Computed values

With DFT-PBEsol, we obtain for a neutral tungsten vacancy defect (Vac_W) (site 1 of 2) in intermetallic Nb5W3 (space group No. 123) (32-atom cell) a N(E) within ~0.4 eV of E_F of 0.878 states/eV per atom.